First-principles data

With r2SCAN, we obtain for tetragonal tricobalt boride (Co3B) (I-4, #82) an intraband plasma frequency of 3.32 eV, an RMS Fermi velocity of 2.37 ×10⁵ m/s, a bulk resistivity × electron mean free path of 16.0 ×10⁻¹⁶ Ω m², a minimum plasma frequency of 3.17 eV, a maximum plasma frequency of 3.59 eV and a best-axis ρλ of 14.6 ×10⁻¹⁶ Ω m².
Calculations on orthorhombic La-Rh-Ga compound LaRh2Ga3 (Cmcm, #63) with r2SCAN yield an intraband plasma frequency of 3.95 eV, an RMS Fermi velocity of 4.77 ×10⁵ m/s, a bulk resistivity × electron mean free path of 15.9 ×10⁻¹⁶ Ω m², a minimum plasma frequency of 3.62 eV, a maximum plasma frequency of 4.39 eV and a best-axis ρλ of 13.3 ×10⁻¹⁶ Ω m².
With r2SCAN, we obtain for orthorhombic iron cobalt aluminum boride (Fe2CoAl2B2) (Cmmm, #65) an intraband plasma frequency of 2.93 eV, an RMS Fermi velocity of 3.45 ×10⁵ m/s, a bulk resistivity × electron mean free path of 20.9 ×10⁻¹⁶ Ω m², a minimum plasma frequency of 2.36 eV, a maximum plasma frequency of 3.72 eV and a best-axis ρλ of 13.1 ×10⁻¹⁶ Ω m².
Calculations on trigonal Ti-Mn compound Ti5Mn4 (P-3m1, #164) with r2SCAN yield an intraband plasma frequency of 3.05 eV, an RMS Fermi velocity of 2.50 ×10⁵ m/s, a bulk resistivity × electron mean free path of 15.1 ×10⁻¹⁶ Ω m², a minimum plasma frequency of 2.63 eV, a maximum plasma frequency of 3.24 eV and a best-axis ρλ of 13.9 ×10⁻¹⁶ Ω m².